First-principles data

Crystal & Space group & Case & Functional & Density of states N(E) averaged over approximately E$_F$ ± 0.2 eV [states/eV per atom] & Spin polarization P close to the Fermi level [%] & Largest atomic spin magnetic moment [μ_B] \\
\hline
molybdenum iron boride Mo$_2$FeB$_2$ & P4/mbm, No. 127 & (110) biaxial strain, ε = +0.8% & WC & 0.536 & -32.00 & 1.706 \\